Mn-Fe-Co compound MnFe₄Co₂ (space group Fmm2); DFT (PBEsol) (remark: doubtful: it includes the strain energy of another functional's geometry); ΔH_f: 0.05 eV per atom
SnGeO4 (space group Cc); MACE-MPA-0 (machine-learned potential); ΔH_f: -1.62 eV per atom
Co₃FeSi₄ (cobalt iron silicide) (space group R3); DFT (PBEsol); ΔH_f: -0.70 eV per atom
Ni2InBi (space group P4mm); DFT (PBE); ΔH_f: 0.18 eV per atom